formula & symmetry & functional & offset of the lowest direct gap above the band gap calculated with DD-RSH-CAM [eV] \\
\hline
InScS$_3$ & I4$_1$/amd, tetragonal & DD-RSH-CAM with spin-orbit coupling & 0.00 \\